Calculated properties

HCOO/Ir(111) precovered with hfac at a density of 1.9 nm⁻², 1.61 nm² cell, hfac: hexafluoroacetylacetonate by rev-vdW-DF2 (remark: this method missed its lab check on clean surfaces; the clean surface's cell may differ in width) -> change in E_ads with respect to the pristine surface (positive = less strongly bound) -0.02 eV
cristobalite-like germanium(IV) selenide [I-42d], germanium-site iridium by r2SCAN+rVV10 with HSE06 band edges (remark: spin-orbit coupling matters here, and is left out; less sure for a partly filled d or f shell) -> (0/+1) defect level above the top of the valence band 0.72 eV, (0/+1) defect level below the bottom of the conduction band 1.66 eV, (−1/0) defect level above the top of the valence band 1.23 eV, (−1/0) defect level below the bottom of the conduction band 1.14 eV
In-Ga-Zn oxide (amorphous, 2:3:1 metal atomic ratio), O atom (bonded to 2 In and 1 Ga at 1.86 to 2.14 Å) (the 3rd highest in coupling of 3 such), sample 3, generated by quenching, no defect introduced by HSE06 on r2SCAN geometries (remark: such values missed their lab check; a learned potential made the glass) -> C_Q (e²qQ/h) of ¹⁷O 3.77 MHz
the first intermediate in the aqueous cleavage of the Ge-Ge bond of Ge(OH)2-Ge on an edge of a ten-atom cage cut from germanium and capped with H, as on a (100) face (a cluster model of germanium) by F⁻, 3 further explicit waters, etchant at 1 mol/L, associative path; at this point: adduct by B3LYP-D4/C-PCM -> distance between the central Ge and the leaving Ge 2.452 angstrom, d(Ge–F) of the new bond 2.162 angstrom, angle subtended at the central atom by the added group and the leaving group 88 deg
argutite (germanium(IV) oxide), germanium-site scandium, charge 0, spin 1/2, about Cs symmetry, nucleus: Ge with 6 O at 1.83 to 1.97 Å, 1.97 Å from the atom with the most spin by DD-PBE0 on HSE06 geometries (remark: the isotropic part lacks core polarization) -> ⁷³Ge Fermi contact hyperfine interaction 6.34 MHz, anisotropic ⁷³Ge hyperfine coupling constant b (A∥ = a + 2b) 0.17 MHz
α-Al2O3 [R-3c], Nb on Al's site, charge +1, spin 1/2, about C1 symmetry, nucleus: Nb with 6 O at 1.90 to 2.09 Å, part of the defect and with the most spin by DD-PBE0 on HSE06 geometries (remark: transition-metal guests' couplings missed their lab check; the orbital term is left out, and may be large) -> anisotropic hyperfine constant b of ⁹³Nb (A∥ = a + 2b) -114 MHz
C on Si's site with added F near the interface of nitrided SiO2 on the polar faces of 4H-SiC, d = 5.8 Å into 4H-SiC, interface 1, 4H-SiC (0001) (Si face)/nitrided SiO2 by HISS (remark: one site in one model; not checked against measurements) -> Eb(F) at constant q = +1 (vs. free F atom, Eb > 0 means bound) 1.45 eV, Eb(F) at constant q = 0 (vs. free F atom, Eb > 0 means bound) -0.60 eV, Eb(F) at constant q = -1 (vs. free F atom, Eb > 0 means bound) 1.15 eV, F binding energy EB w.r.t. the free atom in the p-type limit (EF at the VBM of 4H-SiC, positive means bound) 1.45 eV, F binding energy relative to the gas-phase atom (positive when bound, EF midway between the VBM and CBM of 4H-SiC) -0.15 eV, F removal energy referenced to the free atom at EF = Ev + Eg of 4H-SiC (positive if bound) 1.05 eV
rutile tin(IV) oxide, tin-site nickel, charge -1, spin 3/2, about D2h symmetry, nucleus: Sn with 6 O at 2.06 to 2.07 Å, 5.74 Å from the atom with the most spin, mean of 8 alike by r2SCAN on HSE06 geometries (remark: the ground state is unsure) -> spin density integrated over the atom's Voronoi cell 0.000 electrons
InAlP2 (P-4m2) with Cd on 3.12% of the In sites (3.4×10²⁰ cm⁻³), ordered alloy, periodic array of neutral dopants, at the undoped r2SCAN lattice, no spin-orbit coupling by TASK on r2SCAN geometries (remark: the same calculation in HSE06 missed its lab check; the mass is rough, as the band is strongly mixed) -> hole optical effective mass 0.617 m_e, ħω_p 0.872 eV
Si(110), with one F on each top Si atom, etch step (*Si)(*SiF)SiF2 + F2(g) → (*Si)SiF3 + *SiF2 (F2 breaking the Si-Si chain bond; once the site has reacted with 1 F2), 1.25 nm² cell by HSE06-D3(BJ)//r2SCAN+rVV10 with a ωB97M-V cluster correction (remark: r2SCAN+rVV10 missed its lab check on barriers; a lower path may exist; for an etchant aimed at that atom, though a free one may go elsewhere) -> activation energy from the adsorbed state 0.23 eV, E(TS) − E(separated reactants) 0.12 eV, overall activation energy (maximum energy increase from any state to any subsequent state) 0.23 eV
antipolar o-phase of ZrO2 with space group P 2_1/b 2_1/c 2_1/a (Pbca), lattice-matched to the polar phase's (011) plane under -1% biaxial strain, in its own preferred orientation by energy by r2SCAN+rVV10 -> CN_eff(Zr) 6.8, mean bond length at Zr sites 2.144 angstrom, CN_eff(O) 3.4, mean bond length at O sites 2.142 angstrom
a Si vacancy near the interface of SiO2 on Si0.75Ge0.25(001) strained to Si, 2.2 Å into the Si0.75Ge0.25 from interface 1, at a site bonded to 1 Ge + 3 Si by HSE (remark: one site in one model; includes a wider rearrangement of the stack; the carrier is trapped on other atoms nearby; its rebonding leaves an atom further out short of a bond; not converged with the cell's size; this method missed its lab check) -> ε(0/-1) − E_VBM, Si0.75Ge0.25 0.79 eV, CTL (0/-1) depth below the Si0.75Ge0.25 CBM 0.13 eV, 0/-1 trap level above the valence band edge of amorphous SiO2 4.53 eV, thermodynamic transition level (0/-1), energy below the conduction band minimum of amorphous SiO2 2.94 eV